crystal	space group	method	K_0 [GPa]
Ta₇Mo	I4/mmm	EAM (force field)	198
Ru₂NiCuAl₄	I4mm	PBEsol	184
HgGa₄Sb₄Te	R3m	SevenNet-l3i5 (machine-learned potential)	26
Ti6CrMn3Ir2	Amm2	PET-OMat-S (machine-learned potential)	179